Simulation summary

formula & system & method & remark & average ICOHP(Br–La) (added Br bound to 4 La, one or more of which sit over 0.6 Å above it) [eV] & average order of the Br–La bonds as given by ICOBI for introduced bromine (coordinated by 4 La, at least one exceeding its height by more than 0.6 Å) \\
\hline
initially bare hexagonal La2O3(0001), after replacing 5.8 O per nm² by 2 Br each & 1.20 nm² cell & r²SCAN+rVV10 & a rebuilt layer, which a real surface needn't reach; from a provisional projection & -1.78 & 0.28 \\